DFT results

We ran r²SCAN+U on Mg2FeF6 [P42/mnm, No. 136] and found that its shear modulus is 46 GPa and its Young's modulus is 120 GPa.
When Ge2SbO6 [P42/mnm, No. 136] is calculated with r²SCAN+rVV10, the width of the clear window above the lowest plasmon is 0.24 eV, the width of the hyperbolic range of photon energy is 0.24 eV, the chroma C* is 22, the lightness L* is 41, the redness a* is 6 and the yellowness b* is 21.
We ran r2SCAN meta-GGA on a Pt3P3S3Cl(010) slab [Cc, No. 9] and found that its surface energy is 0.99 J/m².
We ran r2SCAN meta-GGA on V7Fe17Ga4Al4 [I4mm, No. 107] and found that its volume is 12.2 Å³ per atom.
We ran r2SCAN meta-GGA on Ca2TaNbO4F2 [Pbcm, No. 57] and found that its bulk modulus is 136 GPa.
We ran r2SCAN meta-GGA on Mg2Ni9Ga6Al2 [R-3m, No. 166] and found that its magnetic moment is 0.00 μB per atom.
We ran HSE06 hybrid DFT on Ge13Se3 [Cmcm] and found that its formation energy is -0.07 eV per atom.
We ran Eliashberg theory (on r²SCAN's linear response, with PBEsol's spin-orbit correction) on InPb2 [P-3m1] (spin-orbit: if heavy) and found that its coherence length without defects in r2SCAN, with any correction for spin-orbit coupling is 38 nm, its spread of the superconducting gap over the Fermi surface in r2SCAN, with any correction for spin-orbit coupling is 16 % and its product of λ and the phonons' mean square energy in r2SCAN, with any correction for spin-orbit coupling is 56 meV².
When Cs3AlBi2 [C2/m] is calculated with G0W0 with spin-orbit coupling, the calculated band gap is 1.15 eV.
We ran r2SCAN meta-GGA on HfH3 [P63/mmc, No. 194] and found that its density is 10.44 g/cm³, its energy above competing phases is 35 meV/atom, its cohesive energy is 3.73 eV/atom and its states at Fermi level is 0.29 per eV per atom.
When Cu2BeGeSe4 [I-4, No. 82] (temperature: 300) is calculated with r2SCAN meta-GGA, the lattice thermal conductivity in its best direction at 300 K by the Boltzmann equation in r2SCAN is 8.04 W/(m K), the mean lattice thermal conductivity with one isotope of each element at 300 K by the Boltzmann equation in r2SCAN is 8.08 W/(m K), the share of the heat-carrying phonons' scattering that is by four-phonon collisions at 300 K by the Boltzmann equation in r2SCAN is 12.4 %, the free path beyond which half of the heat is carried at 300 K by the Boltzmann equation in r2SCAN is 138.9 nm, the lattice thermal conductivity along a at 300 K by the Boltzmann equation in r2SCAN is 7.94 W/(m K) and the lattice thermal conductivity along b at 300 K by the Boltzmann equation in r2SCAN is 7.94 W/(m K).
We ran HSE06, on the structure from r²SCAN+U on NiV2O6 [C2/m] and found that its electronic permittivity is 4.99.
We ran AMSET (on r²SCAN's bands) on CdAl2O4 [R-3, No. 148] (wavelength: 213, thickness: 1000, diameter: 30, bias: 2, gap: HSE06, bands: semilocal) and found that its mobility of electrons in the photodiode is 54.1 cm²/(V s) and its mobility of holes in the photodiode is 0.7 cm²/(V s).
When Sn6I5Cl7 [Pmn21, No. 31] is calculated with HSE06 hybrid DFT, the calculated least direct gap is 3.19 eV and the calculated band gap with spin-orbit coupling is 2.99 eV.
We ran GGA-PBEsol on NiPd4In5 [P4/mmm, No. 123] (compare: mixture) and found that its volume in PBEsol is 16.67 Å³ per atom and its formation energy in PBEsol is -0.449 eV per atom.
When Mn3Ni2Zn [C2/m, No. 12] is calculated with r2SCAN meta-GGA, the largest atomic moment is 3.58 μB, the magnetisation is 0.00 T, the size of the spin polarisation at Fermi level is 0.00 % and the lead of parallel spins over the best other order is -60 meV per magnetic atom.
We ran r2SCAN meta-GGA on ErZr2TaRu4 [P4/mmm, No. 123] and found that its formation energy is -0.61 eV per atom.
When a Ba2SbI(10-14) slab [R-3m, No. 166] is calculated with r²SCAN+rVV10, the surface energy is 0.38 J/m².
When a Li2SiAs2(010) slab [Fdd2, No. 43] is calculated with r2SCAN meta-GGA, the surface energy is 0.56 J/m².
When HfZr2N4 [Imma] is calculated with r2SCAN meta-GGA, the shear modulus is 93 GPa and the Young's modulus is 245 GPa.
We ran r2SCAN meta-GGA on AuSbS2 [C2/c, No. 15] and found that its density is 5.80 g/cm³, its energy above competing phases is 26 meV/atom and its cohesive energy is 3.17 eV/atom.
When Pb4Fe2Cr3Sb3O16 [Cm, No. 8] is calculated with r²SCAN+U, the magnetic moment is 0.00 μB per atom.
When SiC4 [Pn-3m, No. 224] is calculated with r2SCAN meta-GGA, the bulk modulus is 108 GPa.
We ran r2SCAN meta-GGA on Tl2HgInO4 [P4/mmm, No. 123] and found that its magnetic moment is 0.00 μB per atom.
When Ga3GeO6 [Ia-3] is calculated with r2SCAN meta-GGA, the width of the clear window above the lowest plasmon is 0.51 eV, the width of the hyperbolic range of photon energy is 0.00 eV, the chroma C* is 38, the lightness L* is 48, the redness a* is 22 and the yellowness b* is 30.
We ran r2SCAN meta-GGA on ZnIn2SiN4 [Pc, No. 7] and found that its shear modulus is 82 GPa and its Young's modulus is 211 GPa.
When a CoAsO4(130) slab [Cmmm, No. 65] (without spin polarization) is calculated with r2SCAN meta-GGA, the surface energy is 1.46 J/m².
When NbO2 [I41/amd, No. 141] (double counting: following, kelvin: 600, wavelength: 633) is calculated with r²SCAN+DMFT at 600 K with no U on the anions, paramagnetic, the energy of the lowest plasmon by DMFT, for the best-conducting or the mean polarisation is 2.62 eV.
We ran HSE06 hybrid DFT on Sr2BC3O5N3 [R3, No. 146] and found that its electronic permittivity is 2.81, its lowest optical vibration at Γ is 40 cm⁻¹ and its highest vibration at Γ, with the longitudinal shift is 1640 cm⁻¹.
We ran HSE06 hybrid DFT on AgHg2AlTe4 [Pc, No. 7] and found that its calculated least direct gap is 0.98 eV.
We ran G0W0@r²SCAN on Ca2Y [I4/mmm, No. 139] (start: r²SCAN) and found that its lifetime of electrons at 2 eV by G0W0 is 2.6 fs, its inelastic mean free path of electrons at 2 eV by G0W0 is 0.8 nm, its lifetime of holes at 2 eV by G0W0 is 1.3 fs, its inelastic mean free path of holes at 2 eV by G0W0 is 0.9 nm and its inelastic mean free path of electrons at 5 eV by G0W0 is 0.3 nm.
We ran r²SCAN+DMFT at 600 K with a fixed double counting on Mn3Fe2As2S [I4/mmm] (double counting: fixed, bands: r2scan, kelvin: 600) and found that its resistivity's change with a tenth of the assumed scattering rate is 2 %, its paramagnet's power factor at 600 K by DMFT is 1.1 μW/(cm K²) and its paramagnet's electronic thermal conductivity at 600 K by DMFT is 5.2 W/(m K).